First-principles data

Crystal, Symmetry, Case, Functional, Remark, Calculated energy band gap [eV], lab value
Sr2BaPBi, P4/mmm, -, DFT-r2SCAN, -, 0.19, -
PdAgSn6, R-3, -, DFT-HSE06, -, 0.00, -
W2V2S5Te3, Pm, (100)-plane biaxial strain: -0.75%, DFT (LDA), -, 0.00, -
SrCo3, R-3m, -, DFT-r2SCAN, -, 0.00, -
C14H4S12, P-1, at 4 GPa, DD-r2SCANH, -, 2.00, -
CdHgZnSe3, P3m1, at the lattice parameters of CdHgZnS3, DFT (LDA), doubtful: the gap is so narrow that the bands may be crossed or inverted, 0.09, -
Al2Te3, I41md, +2.4% uniaxial deformation along [110], SG4, -, 1.51, unstrained Al2Te3 (phase not stated): band gap 2.5 eV
KNaTa2O6, Amm2, at 10 GPa, GLLB-SC, -, 4.67, -